Computed values

Calculations on MgHgTeSe (Pm) with WC yield an effective mass of electrons of 0.10 m₀.

With HISS, we obtain for a (110)-oriented TiRh5Ga4 surface (P4/mmm, no. 123) (8.3 Å film) a calculated electronic band gap of 0.0 eV.

With r²SCAN, we obtain for a (010)-oriented CdZn4Se4Te surface (Imm2, no. 44) (4.1 Å film) an electron affinity of 3.3 eV.

Calculations on a (100)-oriented Ag4Cu3 surface (I4mm, no. 107) (5.6 Å film) with r²SCAN yield an average nearest-neighbor distance ⟨dNN⟩ of 2.577 Å and a minimum distance between any two atoms of 2.396 Å.

Calculations on CaMo6S8 (R-3) with r²SCAN yield a density of states within about 0.4 eV of the Fermi energy of 0.515 states/eV per atom.

With r²SCAN, we obtain for a neutral O-site vacancy (next to 2 Cd, 2 Mg and 2 Zn) in Mg6CdZnO8 (Cmmm, no. 65) (32-atom cell, from the pure elements) an energy of formation of 4.2 eV.

With LDA, we obtain for Al-site Pb (next to 6 Al, 3 Co, 4 Ir and 1 Pt) in Ir2Co2PtAl5 (P-1, no. 2) (1 in 15) (remark: doubtful: it includes the strain energy of another functional's geometry) a substitution energy E_sub of 4.2 eV.

Calculations on a (110)-oriented fergusonite LuNbO4 surface (C2/c, no. 15) (4.7 Å film) with HSE06 yield a calculated lowest direct bandgap of 5.661 eV.

Calculations on Cd substituting for Au (site 2 of 2) in MgAu6Ag (P-6m2) (1 in 18) with HSE06 (remark: doubtful) yield a substitution energy E_sub of -0.1 eV.

Calculations on TaV5Ni2 (P-4m2, no. 115) with PBEsol yield a heat of formation of -0.1 eV atom⁻¹.

With PBEsol, we obtain for PdNiSn (P21/m) an average volume per atom of 15 Å³/atom.

With r²SCAN+D3(BJ), we obtain for a (001)-oriented Mg3MoN4 surface (C2/m, no. 12) (12.1 Å film) an E_vac − E_VBM of 4.3 eV.

With r²SCAN, we obtain for MgCd2HgSeTe3 (P1, no. 1) a hole effective mass (harmonic mean over directions) of 0.247 m₀ and an enthalpy of mixing ΔH_mix from the Cm end members MgCd3SeTe3 and MgHg3SeTe3 of -1.095 meV per atom.

With r²SCAN+SOC, we obtain for a (110)-oriented CaPtPdIn surface (F-43m, no. 216) (4.7 Å film) (remark: doubtful) a density of states within about 0.2 eV of the Fermi energy of 0.324 states/eV per atom.

With PBEsol+D3(BJ), we obtain for RbKMg2BiSb (Imm2, no. 44) (remark: doubtful: it includes the strain energy of another functional's geometry) an enthalpy of mixing ΔH_mix from the P4mm end members RbKMg2Bi2 and RbKMg2Sb2 of 1.262 meV per atom.

With r²SCAN, we obtain for the (110) surface of SnAu (Pm-3m) (14.8 Å film) an average nearest-neighbor distance ⟨dNN⟩ of 2.968 Å, a film thickness measured between the outermost atomic centers of 12.57 Å and a minimum distance between any two atoms of 2.940 Å.

Calculations on a neutral Ti-on-Zn antisite in Sc2TiZnN (P4/mmm, no. 123) (30-atom cell, from the pure elements) with r²SCAN+rVV10 yield an energy of formation of 2.1 eV.

Calculations on the (110) surface of Sr2Zr3O8 (C2/m) (5.6 Å film) with r²SCAN yield a surface energy of 1.1 J/m2.

With r²SCAN, we obtain for a (11-20)-oriented Nb3TiC2Ge2 surface (P3m1, no. 156) (6.3 Å film) a work function of 4.0 eV.

With PBEsol, we obtain for a neutral Ta-site vacancy in Fr2TlTaO4 (Imm2, no. 44) (32-atom cell) a net μ_spin per cell of 5 μ_B and a maximum atom-resolved spin moment of 1.397 μ_B.

With r²SCAN, we obtain for As-site Sb (4-fold site) in YCuAs2 (C2/m, no. 12) (1 in 16) (remark: doubtful: the cells may differ in a second way, such as a distortion that only some of them made, so their differences needn't come from the stated change) a density of states within about 0.4 eV of the Fermi energy of 0.181 states/eV per atom.

Calculations on a neutral Fe-on-Nb antisite in NbFe2Pd (P4/mmm) (32-atom cell, from the pure elements) with PBEsol yield an energy of formation of 1.2 eV.

Calculations on RuCu3Zn4 (P4/mmm) with r²SCAN yield a density of states within about 0.4 eV of the Fermi energy of 0.348 states/eV per atom.

With r²SCAN+rVV10, we obtain for a neutral Sn-site vacancy in SnCr2Te4 (I41/amd, no. 141) (28-atom cell) a net μ_spin per cell of 24.08 μ_B and a maximum atom-resolved spin moment of 3.464 μ_B.

With PBEsol, we obtain for SrHg2InBi (C2/m, no. 12) an average volume per atom of 28 Å³/atom.

With rev-vdW-DF2, we obtain for 6R-TaSe2 a density of states within about 0.4 eV of the Fermi energy of 0.558 states/eV per atom.

Calculations on a (010)-oriented Au8CuGe2 surface (C2/m, no. 12) (5.3 Å film) with HSE06 yield a calculated electronic band gap of 0.0 eV.

Calculations on the (010) surface of SrLaAgSTe2 (Cmcm) (21.6 Å film) with HSE06 yield an average nearest-neighbor distance ⟨dNN⟩ of 2.811 Å, a film thickness measured between the outermost atomic centers of 19.91 Å and a minimum distance between any two atoms of 2.643 Å.

With PBEsol, we obtain for Cu2ZnSiSSe3 (Cm, no. 8) a heat of formation of -0.4 eV atom⁻¹.

With r²SCAN, we obtain for Pt substituting for Ni in Y2NiGe3 (P6/mmm) (1 in 4) a unit-cell parameter a of 8.208 Å, a unit-cell edge length c of 4.086 Å, an average bond length at the dopant site (3 nearest neighbors) of 2.395 Å and a change in average atomic volume of 1.433 %.

With r²SCAN, we obtain for V15Pt (Pm-3m, no. 221) a density of states within about 0.4 eV of the Fermi energy of 1.313 states/eV per atom.

With vdW-DF-cx, we obtain for a (100)-oriented Y2Ni2Ga surface (Immm, no. 71) (8.3 Å film) a work function of 3.1 eV.